[HSE06] C [Fd-3m], Gd on C's site, charge -1 (remark: from a small supercell, whose images affect the defect strongly): isotropic on-site force constant of Gd = 39.3 eV/Å²
[HSE06] MgO [Fm-3m], Gd_Mg center, charge state +1: isotropic on-site force constant of Gd = 23.7 eV/Å²
[PBEsol] α-Al2O3 [R-3c], Gd on Al's site, neutral: Gd self-force constant along the softest principal axis = 15.1 eV/Å², intermediate principal value of the onsite force-constant tensor Φii of the gadolinium atom = 33.4 eV/Å², maximum principal value of the onsite force-constant tensor Φii of the gadolinium atom = 33.4 eV/Å²